Computed values

At the PBEsol on r2SCAN geometries level, Y on W's site in WSi2 (I4/mmm) (rich limits set by the pure elements or spontaneous vacancies, ignoring other compounds) (remark: not checked against measurements; may not be converged with the cell's size) shows a solution energy of Y under W-rich conditions, relative to bulk Y of 2.54 eV and a solution energy of Y under Si-rich conditions, relative to bulk Y of 1.21 eV.
At the RPBE on rescaled r2SCAN geometries level, F bound to the Ru vacancy in cubic TiRu (Pm-3m, cubic) (F with 1 Ru and 4 Ti neighbors, incl. Ru vacancy formation, μ_F from HF with H2 as product, μ_Ru from pure Ru) (remark: not checked against measurements) shows an energy of solution ΔE_sol (ZPE not included) of 3.00 eV and a heat of solution with the ZPE correction calculated in r2SCAN of 2.95 eV.
According to RPBE on r2SCAN geometries, amorphous W64B20N16 with one added In atom (starting positions at the largest voids, after relaxation, mean over sites) (remark: not checked against measurements; a learned potential made the glass) has a solution energy referenced to bulk In of 2.44 eV.
At the r2SCAN level, Ag_W in cubic W (Pm-3n, cubic) (energetically preferred site among the inequivalent ones) (remark: not checked against measurements) shows a solution energy of Ag relative to bulk Ag of 2.31 eV.
According to r2SCAN+rVV10 on rescaled r2SCAN geometries, Br bound to the Ni vacancy in orthorhombic Ni2Si (Pnma, orthorhombic) (lowest-energy of the inequivalent Ni sites, Br coordinated by 9 Ni and 1 Si, one Si shifted from its own site onto a site of Ni, vacancy formation included, Br from Br2 gas, removed Ni referenced to the pure element) (remark: not checked against measurements) has an energy of solution ΔE_sol (ZPE not included) of 5.62 eV and a heat of solution with the ZPE correction calculated in r2SCAN of 5.64 eV.
According to HSE06 on r2SCAN geometries, amorphous Al3O3N with one added Co atom (total charge +2, E_F halfway between the band edges, sample mean over cells with the metal at each cell's lowest-energy site) (remark: not checked against measurements; a learned potential made the glass; the glass settled further in some cells) has a solution energy (atomic Co reference) of -2.25 eV.
According to r2SCAN, Ru_Si in orthorhombic IrSi (Pnma, orthorhombic) (chemical-potential range limited by precipitation of the pure elements or by vacancies forming spontaneously, without other compounds as competing phases) (remark: not checked against measurements) has a solution energy of Ru under Ir-rich conditions, relative to bulk Ru of 2.15 eV and a solution energy of Ru under Si-rich conditions, relative to bulk Ru of 3.61 eV.
According to optB86b-vdW on r2SCAN geometries, Fe_Al in hexagonal AlV2C (P63/mmc, hexagonal) (remark: not checked against measurements) has a heat of solution of iron (references: bulk Fe and bulk Al) of 1.12 eV.
According to optB86b-vdW on r2SCAN geometries, Cr_W in cubic WN (Pm-3m, cubic) (chemical-potential range limited by precipitation of the pure elements or by vacancies forming spontaneously, without other compounds as competing phases) (remark: not checked against measurements) has a solution energy of Cr under W-rich conditions, relative to bulk Cr of 0.49 eV and a solution energy of Cr under N-rich conditions, relative to bulk Cr of -0.59 eV.
At the RPBE on r2SCAN geometries level, Be_Ti in hexagonal Ti (P63/mmc, hexagonal) (remark: not checked against measurements) shows a solution energy of Be relative to bulk Be of 0.32 eV.
According to RPBE on r2SCAN geometries, Os_O in tetragonal IrO2 (P42/mnm, tetragonal) (chemical-potential range limited by precipitation of the pure elements or by vacancies forming spontaneously, without other compounds as competing phases) (remark: not checked against measurements) has a solution energy of Os under Ir-rich conditions, relative to bulk Os of 5.57 eV and a solution energy of Os under O-rich conditions, relative to bulk Os of 6.48 eV.
According to RPBE on rescaled r2SCAN geometries, Cl bound to the C vacancy in hexagonal AlTi2C (P63/mmc, hexagonal) (Cl neighboring 6 Ti, incl. C vacancy formation, μ_Cl from HCl with H2 as product, μ_C from pure C) (remark: not checked against measurements) has an energy of solution ΔE_sol (ZPE not included) of 2.96 eV and a heat of solution with the ZPE correction calculated in r2SCAN of 2.99 eV.
At the optB86b-vdW on r2SCAN geometries level, Co_Zr in cubic ZrC (Fm-3m, cubic) (chemical-potential range limited by precipitation of the pure elements or by vacancies forming spontaneously, without other compounds as competing phases) (remark: not checked against measurements) shows a solution energy of Co under Zr-rich conditions, relative to bulk Co of 4.82 eV and a solution energy of Co under C-rich conditions, relative to bulk Co of 3.63 eV.
According to r2SCAN+rVV10 on r2SCAN geometries, an extra Al atom in hydrogenated amorphous silicon nitride (SiN:H) with 20% H (charge 0, mean over cells' lowest sites) (remark: not checked against measurements; the glass is a bond-switching model; an electronic state is unsure; the guest binds to a flaw of the glass in some cells) has a solution energy referenced to bulk Al of -0.08 eV.
At the PBEsol on r2SCAN geometries level, an extra Ni atom in amorphous HfSiO4 (charge +1, Fermi level at mid-gap, mean over cells' lowest sites) (remark: not checked against measurements; a learned potential made the glass) shows a solution energy referenced to bulk Ni of 1.57 eV and a solution energy (atomic Ni reference) of -3.89 eV.
At the r2SCAN+rVV10 on r2SCAN geometries level, an extra Sr atom in phosphosilicate glass with one P to eight Si (charge 0, mean over cells' lowest sites) (remark: not checked against measurements; the glass is a bond-switching model) shows a solution energy referenced to bulk Sr of -2.63 eV and a solution energy (atomic Sr reference) of -4.60 eV.
According to PBEsol on r2SCAN geometries, amorphous CaMgSi2O6 with one added Rh atom (total charge +1, E_F halfway between the band edges, sample mean over cells with the metal at each cell's lowest-energy site) (remark: not checked against measurements; a learned potential made the glass; this method may prefer other sites) has a solution energy referenced to bulk Rh of 3.20 eV and a solution energy (atomic Rh reference) of -3.47 eV.
At the r2SCAN level, Na_Os in cubic AlOs (Pm-3m, cubic) (chemical-potential range limited by precipitation of the pure elements or by vacancies forming spontaneously, without other compounds as competing phases) (remark: not checked against measurements) shows a solution energy of Na under Os-rich conditions, relative to bulk Na of 2.26 eV and a solution energy of Na under Al-rich conditions, relative to bulk Na of 1.38 eV.
At the PBE0-D3(BJ) on r2SCAN+rVV10 geometries level, one Ar atom in amorphous Ga2O3 network (most stable location in one simulation box, center-to-nearest-atom distance in undisturbed glass: 1.49 Å, shortest contact: Ar···O 2.67 Å) (remark: not checked against measurements; a learned potential made the glass; bonds of the glass change) shows an insertion energy (from the gas phase, negative when bound) of 1.64 eV.
At the HSE06 on r2SCAN geometries level, amorphous MgSiO3 with one added Ni atom (charge 0 e, most stable site in each amorphous cell, cell-averaged) (remark: not checked against measurements; a learned potential made the glass; the glass settled further in some cells) shows a solution energy (atomic Ni reference) of -1.37 eV.
At the RPBE on r2SCAN geometries level, Bi_W in tetragonal W2N (I41/amd, tetragonal) (remark: not checked against measurements; the host's order may not be its lowest) shows a heat of solution of bismuth (references: bulk Bi and bulk W) of 3.77 eV.
At the PBEsol on r2SCAN geometries level, Sb_i in orthorhombic Mo2C (Pbcn, orthorhombic) (remark: not checked against measurements) shows a solution energy of Sb relative to bulk Sb of 7.38 eV.
According to RPBE on r2SCAN geometries, Sn on C's site in HfC (Fm-3m) (remark: not checked against measurements) has a Sn impurity formation energy, referenced to bulk Sn and diamond of 6.65 eV.
According to r2SCAN+rVV10 on rescaled r2SCAN geometries, interstitial I in Ti2N (P42/mnm) (most stable site, I next to 8 Ti and 3 N, host Ti/N displaced off the lattice sites, I taken from HI with release of H2) (remark: not checked against measurements; the lowest interstitial has a host atom off its site, which may take a high barrier to reach; in the undisturbed crystal it would dissolve less, bind to vacancies more strongly and perhaps move faster; the small cell strains the interstitial, raising its energy) has an energy of solution ΔE_sol (ZPE not included) of 6.65 eV and a heat of solution with the ZPE correction calculated in r2SCAN of 6.68 eV.
At the optB86b-vdW on r2SCAN geometries level, Al on Si's site in Mo3Si (Pm-3n) (remark: not checked against measurements) shows a heat of solution of aluminum (references: bulk Al and bulk Si) of 0.25 eV.
At the r2SCAN level, K_Si in cubic RuSi (Pm-3m, cubic) (chemical-potential range limited by precipitation of the pure elements or by vacancies forming spontaneously, without other compounds as competing phases) (remark: not checked against measurements; may not be converged with the cell's size) shows a solution energy of K under Ru-rich conditions, relative to bulk K of 4.49 eV and a solution energy of K under Si-rich conditions, relative to bulk K of 4.76 eV.
According to DD-PBE0 on r2SCAN geometries, an interstitial Ni atom in a-SiC:H with 42% H (total charge -1, E_F halfway between the band edges, sample mean over cells with the metal at each cell's lowest-energy site) (remark: not checked against measurements; the glass is a bond-switching model) has a solution energy (atomic Ni reference) of -1.84 eV.
According to DD-PBE0 on r2SCAN geometries, amorphous AlN with one added Rh atom (charge 0 e, most stable site in each amorphous cell, cell-averaged) (remark: not checked against measurements; a learned potential made the glass) has a solution energy (atomic Rh reference) of -3.17 eV.
According to PBEsol on r2SCAN geometries, Fe_Ni in cubic Ni3Si (Pm-3m, cubic) (remark: not checked against measurements) has a heat of solution of iron (references: bulk Fe and bulk Ni) of 0.61 eV.
At the r2SCAN+rVV10 on r2SCAN geometries level, amorphous GeSe with one added Ir atom (total charge +3, E_F halfway between the band edges, sample mean over cells with the metal at each cell's lowest-energy site) (remark: not checked against measurements; a learned potential made the glass) shows a solution energy referenced to bulk Ir of 0.12 eV and a solution energy (atomic Ir reference) of -7.46 eV.
According to r2SCAN, amorphous TaB2 with one added Sb atom (starting positions at the largest voids, after relaxation, mean over sites) (remark: not checked against measurements; a learned potential made the glass) has a solution energy referenced to bulk Sb of 3.90 eV.
According to PBEsol on r2SCAN geometries, amorphous HfSiO4 with one added Au atom (total charge +2, E_F halfway between the band edges, sample mean over cells with the metal at each cell's lowest-energy site) (remark: not checked against measurements; a learned potential made the glass) has a solution energy referenced to bulk Au of 3.79 eV and a solution energy (atomic Au reference) of 0.06 eV.